DFT results

HSE06 hybrid DFT predicts that LiTaF6 (space group Fm-3m, No. 225) has a lowest optical phonon at the zone centre (negative if imaginary) of 17.47 cm⁻¹.
SevenNet-0+D3(BJ) (machine-learned potential) gives ScSbO3 (space group C2/m) a lowest optical phonon at the zone centre (negative if imaginary) of 16.19 cm⁻¹.
r2SCAN meta-GGA gives RuRh4Ga5 (space group P4/mmm, No. 123) (at the lattice parameters of RuRh4Al5) a lowest optical phonon at the zone centre (negative if imaginary) of 60.67 cm⁻¹.
DFT (PBEsol) gives HfZrTi2Ni4Ge4 (space group Pm) (+2.25% shear strain between [010] and [001]) a lowest optical phonon at the zone centre (negative if imaginary) of 111.5 cm⁻¹.